With PBEsol, quasi-harmonic to first order, we obtain for Ca2LaAlO5 (P4mm) a mean linear thermal expansivity at room temperature calculated with the PBEsol functional of 13.9 10⁻⁶/K, an average linear thermal expansion coefficient from 300 to 1000 K calculated with PBEsol of 15.3 10⁻⁶/K and a GGA-PBEsol mean Grüneisen coefficient at room temperature of 2.24.

Calculations on BaC6 (P6/mmm) with PBEsol, quasi-harmonic to first order yield a mean linear thermal expansivity at room temperature calculated with the PBEsol functional of 4.3 10⁻⁶/K, an average linear thermal expansion coefficient from 300 to 1000 K calculated with PBEsol of 5.7 10⁻⁶/K, a GGA-PBEsol mean Grüneisen coefficient at room temperature of 0.82 and a PBEsol thermal pressure coefficient at room temperature of 1.32 MPa/K.

With PBEsol, quasi-harmonic to first order, we obtain for LaRh5Pd2Ga9 (I4mm) a mean linear thermal expansivity at room temperature calculated with the PBEsol functional of 12.1 10⁻⁶/K, an average linear thermal expansion coefficient from 300 to 1000 K calculated with PBEsol of 12.6 10⁻⁶/K, a GGA-PBEsol mean Grüneisen coefficient at room temperature of 2.07 and a PBEsol thermal pressure coefficient at room temperature of 5.38 MPa/K.

Calculations on Cu3Ge4As7 (R3) with PBEsol, quasi-harmonic to first order yield a mean linear thermal expansivity at room temperature calculated with the PBEsol functional of 6.2 10⁻⁶/K, an average linear thermal expansion coefficient from 300 to 1000 K calculated with PBEsol of 6.9 10⁻⁶/K, a GGA-PBEsol mean Grüneisen coefficient at room temperature of 0.75 and a PBEsol thermal pressure coefficient at room temperature of 1.37 MPa/K.

With PBEsol, quasi-harmonic to first order, we obtain for NaCl-type strontium sulphide a mean linear thermal expansivity at room temperature calculated with the PBEsol functional of 13.4 10⁻⁶/K, an average linear thermal expansion coefficient from 300 to 1000 K calculated with PBEsol of 14.0 10⁻⁶/K and a GGA-PBEsol mean Grüneisen coefficient at room temperature of 1.43. Experimentally, it has a linear thermal expansion coefficient of 14 10⁻⁶/K (rock salt, 298 K).

With PBEsol, quasi-harmonic to first order, we obtain for La3CdO (Pm-3m) a mean linear thermal expansivity at room temperature calculated with the PBEsol functional of 10.6 10⁻⁶/K, an average linear thermal expansion coefficient from 300 to 1000 K calculated with PBEsol of 11.4 10⁻⁶/K, a GGA-PBEsol mean Grüneisen coefficient at room temperature of 1.36 and a PBEsol thermal pressure coefficient at room temperature of 2.16 MPa/K.

With PBEsol, quasi-harmonic to first order, we obtain for half-Heusler LiCdP (F-43m) a mean linear thermal expansivity at room temperature calculated with the PBEsol functional of 15.7 10⁻⁶/K, an average linear thermal expansion coefficient from 300 to 1000 K calculated with PBEsol of 17.0 10⁻⁶/K, a GGA-PBEsol mean Grüneisen coefficient at room temperature of 1.35 and a PBEsol thermal pressure coefficient at room temperature of 2.75 MPa/K.

Calculations on Mg2Pd5CdPb2 (R3m) with PBEsol, quasi-harmonic to first order yield a mean linear thermal expansivity at room temperature calculated with the PBEsol functional of 18.2 10⁻⁶/K, a GGA-PBEsol mean Grüneisen coefficient at room temperature of 2.59 and a PBEsol thermal pressure coefficient at room temperature of 6.04 MPa/K.

Calculations on YRu2P2 (I4/mmm) with PBEsol, quasi-harmonic to first order yield a mean linear thermal expansivity at room temperature calculated with the PBEsol functional of 8.7 10⁻⁶/K, an average linear thermal expansion coefficient from 300 to 1000 K calculated with PBEsol of 9.4 10⁻⁶/K, a GGA-PBEsol mean Grüneisen coefficient at room temperature of 1.88 and a PBEsol thermal pressure coefficient at room temperature of 4.57 MPa/K.

With PBEsol, quasi-harmonic to first order, we obtain for PaAs (Fm-3m) a mean linear thermal expansivity at room temperature calculated with the PBEsol functional of 6.2 10⁻⁶/K, an average linear thermal expansion coefficient from 300 to 1000 K calculated with PBEsol of 7.0 10⁻⁶/K, a GGA-PBEsol mean Grüneisen coefficient at room temperature of 1.32 and a PBEsol thermal pressure coefficient at room temperature of 2.31 MPa/K.

Calculations on SrPtP (P6_3/mmc) with PBEsol, quasi-harmonic to first order yield a mean linear thermal expansivity at room temperature calculated with the PBEsol functional of 10.3 10⁻⁶/K, an average linear thermal expansion coefficient from 300 to 1000 K calculated with PBEsol of 10.8 10⁻⁶/K and a GGA-PBEsol mean Grüneisen coefficient at room temperature of 1.46.

With PBEsol, quasi-harmonic to first order, we obtain for Sc2HfSnB (P4/mmm) a mean linear thermal expansivity at room temperature calculated with the PBEsol functional of 8.2 10⁻⁶/K, an average linear thermal expansion coefficient from 300 to 1000 K calculated with PBEsol of 9.0 10⁻⁶/K, a GGA-PBEsol mean Grüneisen coefficient at room temperature of 1.33 and a PBEsol thermal pressure coefficient at room temperature of 2.52 MPa/K.